{"formula": "Y5SnGe2", "sg": "I4/mcm", "xc": "DFT-r2SCAN", "electrons outside the atoms per formula unit": 0.30}